Computed values

C26H22N4O6 (space group P-1, No. 2) was studied in r²SCAN+rVV10, where its mean atoms-in-molecules (AIM) charge on C equals 0.29 e, its mean atoms-in-molecules (AIM) charge on H equals 0.23 e, its mean atoms-in-molecules (AIM) charge on O equals -1.22 e and its mean atoms-in-molecules (AIM) charge on N equals -1.32 e.
B2Co5Mg2Pt (space group P4/mbm, No. 127) was studied in DFT (r2SCAN), where its V/N equals 11.2 Å³/atom.
Within r²SCAN+rVV10, LaTiBi3 (space group Pbcm) is found to have a nearest-neighbour bond length d(Ti–Bi) of 2.83 angstrom, a Bi–Bi nearest-neighbor distance of 3.18 angstrom and a nearest-neighbour bond length d(La–Bi) of 3.39 angstrom.
Within DFT (r2SCAN), La3RhIn5 (space group P-62m) is found to have a n(La 5d) per atom summed over filled states of 2.1, a normalized first moment of the occupied La 5d projected density of states about EF of -1.80 eV, a n(La 4f) per atom summed over filled states of 0.1, a normalized first moment of the occupied La 4f projected density of states about EF of -1.42 eV, a n(Rh 4d) per atom summed over filled states of 8.3 and a normalized first moment of the occupied Rh 4d projected density of states about EF of -2.17 eV.
Within r²SCAN+U, F6LiNaW (space group C2/c, No. 15) is found to have a theoretical smallest direct band-gap energy Eg,dir of 2.41 eV and a theoretical band gap including spin-orbit coupling of 2.36 eV.
Within hybrid DFT (HSE06), Cl8NpPb2Tl (space group Pmmm, No. 47) is found to have a theoretical smallest direct band-gap energy Eg,dir of 3.22 eV.
Ge4IrLa2Pd3 (space group P-4m2, No. 115) was studied in DFT (r2SCAN), where its plasma frequency equals 3.89 eV, its root mean square (RMS) electron velocity on the Fermi surface equals 4.50 ×10⁵ m/s, its product of resistivity and mean free path equals 15.5 ×10⁻¹⁶ Ω m², its ωp,min equals 1.48 eV, its largest intraband plasma frequency equals 4.65 eV and its ρλ product along the best axis equals 10.9 ×10⁻¹⁶ Ω m².
HfPdAu2 (space group Pmmn) was studied in DFT (r2SCAN), where its shear modulus G equals 53.8 GPa, its Young modulus equals 146 GPa, its negative ratio of transverse to axial strain equals 0.36, its ρ equals 16.4 g/cm3, its bulk modulus −V(∂P/∂V) equals 174 GPa and its elastic anisotropy index Aᵁ equals 0.50.